Simulation summary

Formula; Space group; Method; Result
KLi2TiCl6; P-1; r²SCAN+U+rVV10; electron effective mass 8.70 mₑ
MgMoF6; R-3; r²SCAN+U; elastic modulus c15 4.8 GPa
SrAu5Si2Bi; P4/mmm; DFT-r2SCAN; "interband part of Im ε(ω) at a photon energy of 3 eV 9.9; interband part of Im ε(ω) at a photon energy of 5 eV 5.5"
K3Hg11; Immm; DFT-r2SCAN; "mean Bader atomic volume of potassium 22.1 Å^3; mean Bader atomic volume of mercury 31.5 Å^3"
Ni3PS; P21/m; DFT-r2SCAN; "interband part of Im ε(ω) at a photon energy of 3 eV 8.0; interband part of Im ε(ω) at a photon energy of 5 eV 5.6"
ScFeCoP2; I-4m2; DFT-r2SCAN; "principal component of the electric field gradient at the scandium site -1.00 ×10²¹ V/m²; quadrupole asymmetry parameter for scandium 0.00; magnitude of CQ(Sc) 5.29 MHz; highest Sc NQR frequency 1.13 MHz; principal component of the electric field gradient at the iron site -1.55 ×10²¹ V/m²; quadrupole asymmetry parameter for iron 0.00"
Rb2RuBr6; Fm-3m; r²SCAN+rVV10; E_form -1.17 eV/atom
BaErReN4; P21/m; DFT-r2SCAN; E_form -1.11 eV/atom
NaCu2Te2; P-3m1; DFT-r2SCAN; atomic volume 23.6 Å³ per atom
Y2Pt4CuAl3; P-4m2; DFT-r2SCAN; "mean Bader atomic volume of yttrium 15.2 Å^3; mean Bader atomic volume of platinum 28.5 Å^3; mean Bader atomic volume of copper 13.9 Å^3; mean Bader atomic volume of aluminum 6.9 Å^3"
Sr2EuCu2NbO8; I4/mcm; r²SCAN shifted to the HSE06 gap; "calculated blueshift of the absorption onset from the bandgap 0.05 eV; photon energy at which the direct absorption coefficient reaches 10 μm⁻¹ 2.65 eV; direct absorption coefficient at 589 nm 0.00 per μm; maximum theoretical PV efficiency for a 0.5-micrometer-thick absorber (direct absorption only) 9.4 %"
Hf3CoRu2; P4/mmm; DFT-r2SCAN; "mean Bader atomic volume of hafnium 13.3 Å^3; mean Bader atomic volume of cobalt 17.6 Å^3; mean Bader atomic volume of ruthenium 21.0 Å^3"